Simulation summary

crystal  space group  case  theory  result
beta-MoO3  -  at 600 K  r2SCAN  lattice thermal conductivity (a) 2.4 W/(m K); lattice thermal conductivity (b) 2.4 W/(m K); lattice thermal conductivity (c) 4.5 W/(m K)
Cs2La2PaSe6  #12  at 300 K  r²SCAN+rVV10  lattice thermal conductivity 1.4 W/(m K); isotopically pure lattice thermal conductivity 1.4 W/(m K); lattice thermal conductivity in 100 nm grains 1.1 W/(m K); lattice thermal diffusivity 1.3 mm²/s; isochoric heat capacity 1.07 MJ/(m³ K); heat capacity weighted anharmonic linewidth percent of frequency 1.8
SrMgV(PO4)2  #2  at 600 K  r²SCAN+U  lattice thermal conductivity (a) 1.8 W/(m K); lattice thermal conductivity (b) 1.4 W/(m K); lattice thermal conductivity (c) 1.5 W/(m K)
BaAl2Te4  #125  at 600 K  r²SCAN+rVV10  lattice thermal conductivity (a) 0.77 W/(m K); lattice thermal conductivity (b) 0.77 W/(m K); lattice thermal conductivity (c) 1.5 W/(m K)
CsSmCdSe3  Cmcm  at 300 K  r²SCAN+rVV10  lattice thermal conductivity (a) 1.9 W/(m K); lattice thermal conductivity (b) 0.57 W/(m K); lattice thermal conductivity (c) 1.2 W/(m K)
GdGaGe2O7  #14  at 600 K  r2SCAN  lattice thermal conductivity 2.5 W/(m K); isotopically pure lattice thermal conductivity 2.5 W/(m K); lattice thermal conductivity in 100 nm grains 2.1 W/(m K); lattice thermal diffusivity 0.80 mm²/s; isochoric heat capacity 3.10 MJ/(m³ K); heat capacity weighted anharmonic linewidth percent of frequency 3.8
ZrCl4  #13  at 300 K  r²SCAN+rVV10  lattice thermal conductivity 0.67 W/(m K); isotopically pure lattice thermal conductivity 0.67 W/(m K); lattice thermal conductivity in 100 nm grains 0.59 W/(m K); lattice thermal diffusivity 0.47 mm²/s; isochoric heat capacity 1.41 MJ/(m³ K); heat capacity weighted anharmonic linewidth percent of frequency 4.6
RhPS  #198  at 300 K  r2SCAN  lattice thermal conductivity 43 W/(m K); isotopically pure lattice thermal conductivity 43 W/(m K); lattice thermal conductivity in 100 nm grains 17 W/(m K); lattice thermal diffusivity 19 mm²/s; isochoric heat capacity 2.27 MJ/(m³ K); heat capacity weighted anharmonic linewidth percent of frequency 0.24